Simulation summary

Compound, Space group, System, Functional, Remark, Log10 of the vacancies per host atom needed to trap half of the O (100 °C), Log10 of the vacancies per host atom needed to trap half of the O (400 °C), Log10 of the vacancies per host atom needed to trap half of the O (800 °C)
Ru, "P63/mmc, No. 194", O–vacancy complex, PBEsol on rescaled r2SCAN geometries, not checked against measurements, -37.7, -21.1, -13.4
Al3Ti, "I4/mmm, No. 139", "bound O–vacancy pair, with the vacancy on the Al site,, the lowest of the inequivalent Al sites", RPBE on rescaled r2SCAN geometries, not checked against measurements, -17.8, -10.1, -6.5
Al2Pt, "Fm-3m, No. 225", "bound O–vacancy pair, with the vacancy on the Pt site,", r²SCAN, "not checked against measurements; a lower, broken-up form of the interstitial isn't counted", -33.4, -18.8, -12.0
NTa, "P-6m2, No. 187", "bound O–vacancy pair, with the vacancy on the Ta site,", r2SCAN+rVV10 on rescaled r2SCAN geometries, not checked against measurements, -16.4, -9.5, -6.3
CTa, "Fm-3m, No. 225", "bound O–vacancy pair, with the vacancy on the C site,", RPBE on rescaled r2SCAN geometries, not checked against measurements, -64.1, -35.7, -22.5
AlTi, "P4/mmm, No. 123", "bound O–vacancy pair, with the vacancy on the Al site,", r2SCAN+rVV10 on rescaled r2SCAN geometries, "not checked against measurements; run without spin, though r2SCAN would give the crystal moments", -20.9, -12.0, -7.9
Ti2N, P42/mnm, O trapped at a vacancy of Ti, r²SCAN, not checked against measurements, -6.1, -3.6, -2.4
Os, P63/mmc, O trapped at a vacancy, RPBE on rescaled r2SCAN geometries, not checked against measurements, -47.1, -26.3, -16.6
HfN, "Fm-3m, No. 225", "bound O–vacancy pair, with the vacancy on the Hf site,", PBEsol on rescaled r2SCAN geometries, not checked against measurements; a site further from the vacancy may bind it more, -3.4, -2.4, -1.9
TiSi2, Cmcm, O trapped at a vacancy of Ti, r2SCAN+rVV10 on rescaled r2SCAN geometries, not checked against measurements, -15.1, -8.7, -5.8